Calculated properties

Formula; Case; Theory; Remark; Transition level ε(+/-) measured down from the CBM [eV]
Cl on O's site in amorphous InGaZnO4; at an O site originally bonded to Ga at 1.93 Å, Zn at 1.95 Å, Ga at 1.97 Å; HSE06 (relaxed in HSE06); "a learned potential made the glass; not checked against measurements; one site in one model; includes a lasting rearrangement of the glass"; -0.96